Simulation summary

compound	symmetry	theory	average ħω_LO [meV]
Y₃CuSiSe₇	P6₃, hexagonal	r2SCAN	25